{"formula": "TaC", "sg": "Fm-3m", "case": "free-standing 0.44 nm diameter [100] nanowire, 6 atoms per repeat, as Ta3C3, in a competing spin state with moments of up to 0.04 μB that sum to 0.08 μB", "xc": "DFT (r2SCAN)", "energy above the non-magnetic state per 6-atom cell [eV]": -0.005}
{"formula": "Al3Hf", "sg": "I4/mmm, tetragonal", "case": "free-standing [110] NW (diameter 0.48 nm), Strukturbericht D0_22, Al4Hf2 (6 atoms per repeat), competing spin-polarized configuration, peak local moment 0.46 μB, net magnetization 0.89 μB", "xc": "DFT (r2SCAN)", "remark": "partly reconstructed from the ideal cut; magnetic here, unlike the bulk, perhaps spuriously", "energy per 6-atom cell above the magnetic state with local moments of up to 0.46 μB totaling 0.89 μB [eV]": 0.001}